DFT results

compound	symmetry	system	method	result
hafnium silicon selenide	P4/nmm, #129	V_Si× defect, μ_Si at the Si-rich limit	r2SCAN	formation energy of the unrelaxed defect 2.38 eV
silver chromium disulfide	R3m, #160	V_Ag× defect, μ_Ag at the Ag-rich limit	r2SCAN	formation energy of the unrelaxed defect 0.79 eV
Ca2AlF7	Pnma	neutral F vacancy, site 4c at 0.1 0.25 0.63, F-rich	r2SCAN	formation energy of the unrelaxed defect 7.00 eV; total magnetic moment change ΔM 1 Bohr magnetons
Er₄Rh₇Ge₆	Im3̄m, #229	V_Er× defect, μ_Er at the Er-rich limit	r2SCAN	formation energy of the unrelaxed defect 4.68 eV; net magnetic moment change without the 4f contribution 0.0 Bohr magnetons
Cr₄AlB₆ MAB phase	-	V_B× defect, 4j, frac. coords. 0 0.23 0.5, μ_B at the B-rich limit	r2SCAN	formation energy of the unrelaxed defect 1.71 eV; total magnetic moment change ΔM -2.4 Bohr magnetons
chalcopyrite CdSnP2	I-42d	neutral Cd vacancy, Cd-rich	r2SCAN+rVV10	formation energy of the unrelaxed defect 3.52 eV; total magnetic moment change ΔM 0.0 Bohr magnetons
Nb₃S₄	P6₃/m, #176	V_S× defect, Wyckoff position 2c at (1/3, 2/3, 0.25), S-rich limit	r2SCAN	formation energy of the unrelaxed defect 3.77 eV; total magnetic moment change ΔM 0.0 Bohr magnetons
hafnium titanate	P1̄, #2	V_O× defect, 2i site at (0.29, 0.04, 0.38), O-rich conditions	r2SCAN	formation energy of the unrelaxed defect 5.92 eV; total magnetic moment change ΔM 0.0 Bohr magnetons
Y₂B₃C₂	Cmmm, #65	V_B× defect, 4j, frac. coords. 0 0.28 0.5, μ_B at the B-rich limit	r2SCAN	formation energy of the unrelaxed defect 3.48 eV
LaRu₂Al₂B	P4/mmm, #123	V_Ru× defect, μ_Ru at the Ru-rich limit	r2SCAN	formation energy of the unrelaxed defect 3.44 eV; total magnetic moment change ΔM 0.0 Bohr magnetons
eulytite (bismuth orthosilicate)	-	V_O× defect, μ_O at the O-rich limit	r2SCAN	formation energy of the unrelaxed defect 5.51 eV; total magnetic moment change ΔM 0.0 Bohr magnetons
α-calcium pyrophosphate	-	V_Ca× defect, Wyckoff 4e, x = 0.35, y = 0.11, z = 0.59, calcium-rich growth conditions	r2SCAN	formation energy of the unrelaxed defect 11.97 eV; total magnetic moment change ΔM 2 Bohr magnetons
FeCo₇	Fm3̄m, #225	V_Co× defect, Wyckoff position 24d at (0, 0.25, 0.25), in the Co-rich limit	r2SCAN	formation energy of the unrelaxed defect 1.88 eV; total magnetic moment change ΔM -1.4 Bohr magnetons
Ni2B	I4/mcm	neutral B vacancy, B-rich	r2SCAN	formation energy of the unrelaxed defect 1.42 eV; total magnetic moment change ΔM 0.0 Bohr magnetons
AlB2-type titanium diboride	-	V_B× defect, μ_B at the B-rich limit	r2SCAN	formation energy of the unrelaxed defect 3.49 eV; total magnetic moment change ΔM 0.0 Bohr magnetons
Sr₂Cu₂O₅	Pbam, #55	V_Cu× defect, μ_Cu at the Cu-rich limit	r2SCAN	formation energy of the unrelaxed defect 4.53 eV